Computed values

When the reaction Al* + F* + H(Me2amd)(g) → Al(Me2amd)* + HF(g) (Me2amd = N,N'-dimethylacetamidinate) at a top Al atom (originally bonded to 6 F) on α-AlF3(01-12) at the hexacoordinated surface site (1.92 nm² surface cell) is calculated with RPBE//r²SCAN+rVV10 (remark: not checked against measurements), the ligand uptake energy (negative = exothermic) is 0.23 eV.